Simulation summary

Calculations on the initial uptake of bis(ethylbenzene)molybdenum after the inhibitor acetylacetone (enol) (100 Pa; a full layer wherever it stays) on clean W(110) vs. a-Si3N4 bearing 4.3 NH2/nm² and 4.3 NH/nm² (precursor partial pressure 10 Pa) with transition-state theory on r2SCAN+rVV10 (no better than guessing on published processes) (remark: this method missed its lab check on sticking probabilities; first steps on ideal surfaces, not a film's selectivity; one patch of a glass that a learned potential made; the slab has a lower form; this approach missed its lab check on selectivity; uptake on Si3N4 is rough; uptake on W(110) may be too high) yield a log10 of the uptake rate on W(110) over that on Si3N4 (150 °C) of 2.3, a log10 of the uptake rate on W(110) over that on Si3N4 (250 °C) of 1.9 and a log10 of the uptake rate on W(110) over that on Si3N4 (350 °C) of 1.6.